First-principles data

The (1 0 0) surface plane of matlockite-type BaFI (#129) (t_film = 9.2 Å) was studied in RPBE, where its calculated band gap Eg equals 3.6 eV.